Computed values

r2SCAN+rVV10 run on C16H14Ag4I5N in Pc finished: effective mass of electrons = 8.40 m0
r2SCAN+U run on CoMnAlO4 in P4122, no. 91 finished: magnitude of the Mn quadrupole coupling constant = 39.0 MHz, highest NQR transition frequency for Mn = 10.5 MHz, electric field gradient V_zz at Al = 1.79 ×10²¹ V/m², Al quadrupolar asymmetry parameter η_Q = 0.41, magnitude of the Al quadrupole coupling constant = 6.34 MHz, highest NQR transition frequency for Al = 1.84 MHz
DFT-r2SCAN run on Ni3Ir8 in C2/m, no. 12 finished: N(E_F) with SOC = 1.02 per eV per atom, cohesive energy per atom with spin-orbit coupling (SOC) = 5.89 eV per atom
r2SCAN + SOC run on AuTeO4 in C2/m, no. 12 finished: SOC-induced valence-band spin splitting = 0.00 meV, coefficient α of the SOC-induced valence-band spin splitting = 0.00 eV Å, conduction-electron spin splitting = 0.00 meV, conduction-band spin-splitting coefficient α = 0.00 eV Å